{"formula": "Na2NiPdF6", "sg": "I4/m", "xc": "DFT (PBE)", "formation energy [eV/atom]": -1.93}